compound  symmetry  system  method  theoretical band gap Eg [eV]
Sc₂MnPt₉  P4/mmm, no. 123  -  r2SCAN+rVV10  0.00
Li₄Sr₄Bi₃Sb  I4mm, no. 107  -0.75% uniaxial deformation along [100]  hybrid DFT (HSE06)  1.19
MnFe₅CoGe  Pm, no. 6  -  hybrid DFT (HSE06)  0.00
PdTaF₆  C2/m, no. 12  -  vdW-DF3-opt2  0.00